Cr7W (R-3m) / DFT-r2SCAN / DOS near EF (about ±0.4 eV): 0.690 states/eV per atom